First-principles data

Si0.5Ge0.5(100)-(2×1), with one H on each dimer atom, then modified (added HF: 3.3 per nm²), recoil ejection of SiF3 from the surface, kick along the outward normal to the group SiF3 as a whole, which has 1 Si-Ge bond to the surface and whose Si lies 1.40 Å below the highest atom, 1.22 nm² cell at 0 K by r2SCAN -> bond length d_Si–Ge to the substrate before the impulse 2.37 angstrom, mean Si-F bond length within the group (before the kick) 1.59 Å, summed Bader atomic charges of the moiety before the momentum kick -0.08 e